compound  space group  system  functional  remark  result
ordered Mg$_2$Si$_{0.5}$Ge$_{0.5}$  P4/nmm  2 + 2 superlattice  PBEsol  -  G$_H$ 43.32 GPa; Young's modulus E in the Hill approximation 102.8 GPa; ν (Hill average) 0.187; speed of sound (longitudinal, polycrystalline) 6.613 km s⁻¹; shear sound speed (polycrystalline) 4.103 km s⁻¹; θ$_D$^el 485.9 K
InGaSe2  -  sheet, two layers, turned 180°, Se over Se  PBEsol+D3(BJ)  doubtful  E$_{vac}$ − E$_{CBM}$ 4.23 eV
ordered AlSb$_{0.5}$As$_{0.5}$  P$\bar{4}$m2  1 + 1 superlattice  PBEsol  -  formation enthalpy -0.24 eV per atom
MgCu$_2$Sn  P6$_3$/mmc  -  PBE  -  density of electronic states g(E) within roughly 0.4 eV on either side of the Fermi level 0.262 states/eV per atom
NiCu  P$\bar{3}$m1  -  PBE  -  density of electronic states g(E) within roughly 0.4 eV on either side of the Fermi level 1.015 states/eV per atom; spin polarization near the Fermi level -48.08 %; maximum spin magnetic moment on a single atom 0.468 μB
GeBiSbS4  -  sheet, two layers, parallel, S over Ge  rev-vdW-DF2  -  bilayer binding energy 0.294 J/m^2
Sb2Se2Te  -  sheet, two layers, turned 180°, Se over Se  HSE06  -  theoretical bandgap energy 1.06 eV
ScVSiGe  Pm  1 + 1 superlattice  PET-OMAD-S (machine-learned potential)  -  G$_H$ 72.08 GPa; Young's modulus E in the Hill approximation 181.8 GPa; maximum zone-centre phonon frequency ω$_{max}$ of the modelled cell 383.8 1/cm